DFT results

- Zr5AgSb3 (P63/mcm), r2SCAN structure: LAK + Boltzmann transport with a constant mean free path (remark: the same calculation in r2SCAN missed its lab check; so anisotropic that a polycrystal's value can lie far from the mean) ordinary RH at 295 K (H ∥ a, low-field limit, negative if electron-like) -1.39 ×10⁻¹⁰ m³/C, ordinary part of the weak-field Hall coefficient at 295 K for H//c (RH < 0 if electron-like) -29.5 ×10⁻¹⁰ m³/C, orientationally averaged weak-field ordinary Hall coefficient at 295 K -10.8 ×10⁻¹⁰ m³/C